DFT results

RPBE//rev-vdW-DF2 gives the reaction Rh(acac)* + O* → Rh* + CH3C(O)2CHC(CH3)O* on Rh(111) (acac: acetylacetonate) (remark: this method puts whole depositions too far uphill) an energy change of the surface reaction, each species adsorbed on its own of 1.20 eV.
rev-vdW-DF2//r²SCAN+rVV10 gives the reaction MoCl5 → MoCl4* + Cl* at a full inhibitor layer of thiophene (bound by thiophene → C4H4S*; 2.7 per nm²) on W(110) (clean surface) (1.48 nm² cell) (remark: not checked against measurements) a ΔE_rxn (separated reactants → adsorbed products) of -1.58 eV.
r²SCAN+rVV10//rev-vdW-DF2 gives the dissociation step *SiF2(CH3)2 → *SiF2CH3 + *CH3 on the (110) facet of Mo (remark: not checked against measurements) an energy change of the surface reaction, each species adsorbed on its own of -1.16 eV.
HSE06-D3(BJ)//r²SCAN+rVV10 gives the etch step (*Si)2(*SiF)GeF + F(g) → (*Si)2GeF2 + *SiF• (F• breaking the Ge-Si dimer bond, from the Ge side) on F-terminated Si0.5Ge0.5(100)-(2×1) surface with one F per dimer atom (at a site where one Ge atom starts bonded to F at 1.74, Si at 2.40, Si at 2.41, Si at 2.46 Å, 1.22 nm² cell) (remark: not checked against measurements; one random arrangement of the alloy) a reaction energy referenced to the separated reactants of -2.98 eV.
rev-vdW-DF2 predicts that the reaction Ru(C2H5)Cp(CO)2* + O* → Ru(CH3CH)Cp(CO)2* + OH* on Ru(0001) (remark: this method puts whole depositions too far uphill) has an energy change of the surface reaction, each species adsorbed on its own of 0.03 eV.
RPBE//rev-vdW-DF2 predicts that *Ti(NH)I2 + *H → *Ti(NH)I + *HI on the mixed N/Ti-terminated TiN(100) surface (remark: this method puts whole depositions too far uphill) has an energy change of the surface reaction, each species adsorbed on its own of 1.97 eV.
r²SCAN+rVV10//rev-vdW-DF2 gives the reaction HI* + O* → OH* + I* on Ni/Si-terminated NiSi(010) (axes b < a < c) (remark: not checked against measurements) an energy change of the surface reaction, each species adsorbed on its own of -1.31 eV.
r²SCAN+rVV10//rev-vdW-DF2 predicts that *MoNCl + *H → *MoN + *HCl over Mo/N-terminated β-phase Mo2N(001) (remark: this method puts whole depositions too far uphill) has an energy change of the surface reaction, each species adsorbed on its own of 2.80 eV.
r²SCAN on r²SCAN+rVV10 geometries predicts that the reaction Si-O + HBr → Si-Br + H-O of one molecule with one Si-O bond in porous organosilicate glass (SiCOH) with two methyl groups to three Si (modelled as Si27C18O45H54) (mean over 3 typical bonds) (remark: the same calculation in r2SCAN+rVV10 missed its lab check on reaction energies; the glass is a bond-switching model) has an energy of reaction from the separated gas molecule and glass, negative when energetically favored of 0.51 eV.
rev-vdW-DF2//r²SCAN+rVV10 predicts that the reaction HfCp(NMe2)3 → C11H22HfN3* + H* (by C-H scission; HfCp(NMe2)3 = (cyclopentadienyl)tris(dimethylamido)hafnium) at a full inhibitor layer of pivalic acid (bound by tBuCOOH → C5H9O2* + ½ H2; 3.4 per nm²) on Cu(111) (clean surface) (1.48 nm² cell) (remark: not checked against measurements; a product has no bond to the surface, and might desorb; the inhibitors move aside, over an unknown barrier) has a ΔE_rxn (separated reactants → adsorbed products) of 0.62 eV.
optB88-vdW//rev-vdW-DF2 gives the reaction Si3H8* + Cl* → SiH3SiH2SiH2* + HCl* on Si-terminated tetragonal MoSi2(112) (remark: not checked against measurements) an energy change of the surface reaction, each species adsorbed on its own of 0.65 eV.
rev-vdW-DF2 predicts that the surface step AlH2(N(CH3)2)* → AlH(N(CH3)2)* + H* on the Al-terminated Al3Ti(110) surface (remark: this method puts whole depositions too far uphill) has an energy change of the surface reaction, each species adsorbed on its own of 0.04 eV.